With PBEsol, we obtain for Be3La2As3P (Amm2) (remark: doubtful: it includes the strain energy of another functional's geometry) an E_mix (ref. Be3La2P4 and Be3La2As4, both P-6m2) of -2.861 meV/atom. With PBE, we obtain for the (010) face of TiMoGe2 (P-6m2, #187) (6.1 Å thick) an avg. NN distance r_NN of 2.543 Å, a height difference between the highest and lowest nuclei in the film of 4.529 Å and a shortest interatomic distance of 2.475 Å.